First-principles data

| crystal | symmetry | system | functional | computed highest occupied to lowest unoccupied eigenvalue gap [eV] |
|---|---|---|---|---|
| TaNb7As3P5 | C2 | neutral As vacancy (next to 4 Nb and 2 Ta), 32-atom cell | DFT-HSE06 | 0.000 |